{"formula": "bixbyite yttrium oxide", "case": "interstitial H atom (Hᵢ), charge 0, spin 1/2, about C3 symmetry, nucleus: Y with 6 O at 2.25 to 2.32 Å, 4.14 Å from the atom with the most spin, mean of 3 alike", "xc": "DFT-HSE06", "remark": "this charge is never the stable one; the isotropic part lacks core polarization", "smallest-magnitude principal value of the ⁸⁹Y hyperfine tensor [MHz]": -0.02, "⁸⁹Y principal hyperfine coupling constant (intermediate in magnitude) [MHz]": 0.02, "yttrium-89 principal hyperfine coupling of greatest magnitude [MHz]": -0.53}